Computed values

With HSE06, we obtain for LaYGaAl (Amm2) a theoretical band-gap energy of 0.00 eV.
Calculations on YScSi2 (Amm2) (on the lattice of YScGe2) with HSE06 yield a theoretical band-gap energy of 0.00 eV.
Calculations on Pb2SnSTe2 (Imm2) with HSE06 yield a theoretical band-gap energy of 0.51 eV.
Calculations on LuO3 (Cmcm) with HSE06 yield a theoretical band-gap energy of 0.00 eV.
With PBEsol, we obtain for LaTiBiO6 (P312) a theoretical band-gap energy of 1.79 eV.
With HSE06, we obtain for Mg2AuCu (P4/mmm) (on the lattice of Mg2AuAg) a theoretical band-gap energy of 0.00 eV.
Calculations on K3GeSe3 (C2/m) (-3.6% biaxial strain in the (010) plane, other dimensions held) with r²SCAN0 yield a theoretical band-gap energy of 3.81 eV.
With HSE06, we obtain for W5Ag (Cmmm) (+2% biaxial strain in the (001) plane, other dimensions held) a theoretical band-gap energy of 0.00 eV.